{"compound": "orthorhombic BaCl2", "method": "HSE06@PBE", "calculated Eg (direct) [eV]": 6.321}
{"compound": "rhombohedral Bi", "space_group": "R-3m", "system": "point defect Pb_Bi, 12.5% Pb", "method": "GGA-PBE", "electronic DOS in a window of about ±0.4 eV centered on the Fermi energy [states/eV per atom]": 0.436}
{"compound": "Ge4Se3S", "system": "sheet", "method": "GGA-PBE", "mean nearest-neighbour distance [Å]": 2.492, "out-of-plane distance between the outermost atoms [Å]": 2.594, "lattice parameter a [Å]": 7.849, "b-axis lattice constant [Å]": 8.534, "average nearest-neighbor distance around Se (CN = 3) [Å]": 2.622, "average nearest-neighbor distance around S (CN = 3) [Å]": 2.473}
{"compound": "HfZrTi2Se8", "space_group": "P2/m", "method": "PBE+D3(BJ)", "formation energy per atom [eV atom⁻¹]": -1.21}
{"compound": "PtGa", "space_group": "P213", "system": "(001) surface, 5.0 Å film", "method": "vdW-DF", "remark": "doubtful: it includes the strain energy of another functional's geometry", "surface energy γ [J/m²]": 0.90}
{"compound": "H4SnN2F2", "space_group": "C2/m", "method": "r²SCAN", "CBM effective mass [mₑ]": 0.41}
{"compound": "Mo6PtAl", "space_group": "Pm-3", "method": "GGA-PBE", "electronic DOS in a window of about ±0.4 eV centered on the Fermi energy [states/eV per atom]": 0.688}
{"compound": "cuprite (Cu2O)", "system": "(111) face, 4.9 Å film", "method": "revPBE", "remark": "doubtful: it includes the strain energy of another functional's geometry", "surface energy γ [J/m²]": 0.50}
{"compound": "Al3GaAs4", "space_group": "P-43m", "method": "GGA-PBE", "formation energy per atom [eV atom⁻¹]": -0.45}
{"compound": "Y2AlInN4", "space_group": "R3m", "system": "neutral Al-on-In antisite, 32-atom cell", "method": "GGA-PBEsol", "average outward relaxation of the first-neighbor shell around the defect [Å]": -0.114, "largest displacement magnitude among host-lattice atoms [Å]": 0.468}
{"compound": "NbN", "space_group": "I41md", "system": "(110) face, 7.2 Å film", "method": "PW91", "ionization potential (IP) [eV]": 2.84}
{"compound": "HfSeTe", "system": "neutral point defect V_Te in a sheet, under +4.8% of biaxial strain in its plane, 36-atom cell, from the pure elements", "method": "PET-MAD-S 1.6 (machine-learned potential)", "defect formation energy [eV]": 1.75}